DFT results

## Ca1 I4 Li2 (C2/m)
r2SCAN results
ΔE_f: -1.71 eV atom⁻¹